Compound, System, Method, Remark, Indium-115 quadrupolar coupling C_Q [MHz]
amorphous In-Ga oxide (In:Ga = 1:2), "In atom (bonded to 6 O at 2.05 to 2.49 Å), defect-free, quenched sample 6", r2SCAN with semicore states, "such values missed their lab check, which had only other elements; a learned potential made the glass", -157